crystal & case & theory & minimum interatomic separation between Ti and H [Å] & minimum interatomic separation between Ti and C [Å] \\
\hline
gaseous TiH(vinyl)3⁻ & doublet, rearranged, anion of: hydridotrivinyltitanium & ωB97X-D3(BJ) & 1.809 & 2.143 \\